Computed values

CdSnO3 (space group R32) was studied in PBEsol, where its average electron effective mass equals 0.13 m₀.
Within r2SCAN, CaV2O6 (calcium metavanadate) (space group C2/m) (at 1.5 GPa) (remark: doubtful) is found to have an average electron effective mass of 6.33 m₀.